formula, space group, system, theory, remark, result
Pb1 S2 Se2 W1, C2/m, -, r²SCAN+rVV10, -, density of electronic states g(E) within roughly 0.2 eV on either side of the Fermi level 0.385 states/eV per atom
As1 Mg1 Ni5, P4/mmm, -, r2SCAN meta-GGA, -, density of electronic states g(E) within roughly 0.2 eV on either side of the Fermi level 0.859 states/eV per atom
In2 Rh2 Sn1, P-3m1, -, DFT (PBEsol), -, density of electronic states g(E) within roughly 0.2 eV on either side of the Fermi level 0.434 states/eV per atom; Voigt–Reuss–Hill shear modulus 54.69 GPa; polycrystalline Young's modulus (Hill) 144.8 GPa; stiffness matrix element C11 208.1 GPa; stiffness matrix element C12 104.9 GPa; stiffness matrix element C13 96.14 GPa
In5 Lu1 Rh1, P4/mmm, with the lattice vectors of ScRhIn5, DFT (PBEsol), -, density of electronic states g(E) within roughly 0.2 eV on either side of the Fermi level 0.310 states/eV per atom
Hf1 La2 Sn2, Immm, -, r²SCAN+D3(BJ)-ATM, -, density of electronic states g(E) within roughly 0.2 eV on either side of the Fermi level 0.723 states/eV per atom
Au1 Pd2 Ta1, R-3m, -, LAK, -, density of electronic states g(E) within roughly 0.2 eV on either side of the Fermi level 0.596 states/eV per atom; average band velocity magnitude at EF 5.893 10⁵ m/s
Ba2CaNbS6, C2/m, -, r2SCAN meta-GGA, -, density of electronic states g(E) within roughly 0.2 eV on either side of the Fermi level 0.795 states/eV per atom
Sr2Au2TiSe5, C2/m, -, DFT (PBEsol), -, density of electronic states g(E) within roughly 0.2 eV on either side of the Fermi level 0.222 states/eV per atom
B2 Ho1 Ni3, P6/mmm, -, HSE06 hybrid DFT, not the ground state; doubtful, density of electronic states g(E) within roughly 0.2 eV on either side of the Fermi level 0.286 states/eV per atom
V3Mo2Cr4, P-3m1, at 15 GPa, r2SCAN meta-GGA, -, density of electronic states g(E) within roughly 0.2 eV on either side of the Fermi level 0.512 states/eV per atom
Ru4 Ta3 Zn1, R-3m, with the lattice vectors of V3Ru4Zn, r2SCAN meta-GGA, -, density of electronic states g(E) within roughly 0.2 eV on either side of the Fermi level 0.268 states/eV per atom; Voigt–Reuss–Hill shear modulus 169.2 GPa; polycrystalline Young's modulus (Hill) 450.1 GPa; stiffness matrix element C11 677.1 GPa; stiffness matrix element C12 322.0 GPa; stiffness matrix element C13 321.6 GPa
Mo1 Pt5, P-62m, -, SCAN, -, density of electronic states g(E) within roughly 0.2 eV on either side of the Fermi level 1.146 states/eV per atom
As1 Np1 Te1, P4/nmm, -, DFT (PBEsol), -, density of electronic states g(E) within roughly 0.2 eV on either side of the Fermi level 2.595 states/eV per atom; spin polarization ratio near the Fermi energy 92.20 %; largest local spin magnetic moment μ_spin 3.563 Bohr magnetons
In2 Nb3 Zn1, P4/mmm, with the lattice vectors of Zr3ZnIn2, DFT-LDA, doubtful, density of electronic states g(E) within roughly 0.2 eV on either side of the Fermi level 0.496 states/eV per atom
Ti3MoAl2, P-3m1, "+1.5% uniaxial strain along [0001], other dimensions held", vdW-DF-C09, "doubtful: the average over energy may be far from the value at the Fermi level itself, and can even change the other way", density of electronic states g(E) within roughly 0.2 eV on either side of the Fermi level 0.468 states/eV per atom
C5 Ta1 Zr4, I4/m, -, DFT (PBEsol), -, density of electronic states g(E) within roughly 0.2 eV on either side of the Fermi level 0.207 states/eV per atom